Computed values

DFT-LDA gives a sheet of CrCl3 an electron affinity (EA) of 5.0 eV.
r2SCAN meta-GGA predicts that the (11-20) surface of Al5As2Sb3 (R3m) (6.3 Å film) has an electron affinity (EA) of 4.9 eV.